{"compound": "η-Mn3N2(101) surface", "system": "10.9 Å slab", "method": "r2SCAN meta-GGA", "remark": "not the ground state", "vacuum work function [eV]": 4.05}
{"compound": "tetragonal LaPd4Sn2(100) surface", "space_group": "P4_2/mnm, No. 136", "system": "12.0 Å slab", "method": "DFT (PBEsol)", "vacuum work function [eV]": 3.33}
{"compound": "tetragonal OV(001) surface", "space_group": "P4/nmm, No. 129", "system": "17.9 Å slab", "method": "HSE06 hybrid DFT", "remark": "doubtful", "vacuum work function [eV]": 2.47}
{"compound": "rhombohedral As8Pd3Rh(0001) surface", "space_group": "R-3, No. 148", "system": "6.9 Å slab", "method": "DFT-LDA", "remark": "doubtful: the cells may differ in a second way, such as a distortion that only some of them made, so their differences needn't come from the stated change", "vacuum work function [eV]": 5.00}